First-principles data

Compound & Space group & Method & Magnetic moment per atom [μB per atom] \\
\hline
Al$_{2}$RhLi & Fm-3m & r2SCAN+rVV10 & 0.00 \\